formula & space group & functional & density of states N(E) averaged over approximately E_F ± 0.2 eV [states/eV per atom] \\
\hline
orthorhombic HfZrLiCuSn4 & #25 & PBEsol & 0.480 \\